{"compound": "niobium disulfide", "space_group": "P6₃/mmc, no. 194", "system": "two-dimensional (2D) nanosheet, 3 monolayers", "method": "PBE+D3(BJ)", "⟨dNN⟩ [angstrom]": 2.465, "geometric thickness (center to center of the outermost atoms) [angstrom]": 14.73, "mean interlayer spacing ⟨d⟩ [angstrom]": 5.795}
{"compound": "molybdenum diphosphide", "space_group": "Cmc2₁, no. 36", "system": "(010)-oriented surface, t_film = 16.7 Å", "method": "DFT-PBEsol", "⟨dNN⟩ [angstrom]": 2.265, "film thickness (nucleus to nucleus) [angstrom]": 15.65, "smallest interatomic separation [angstrom]": 2.149}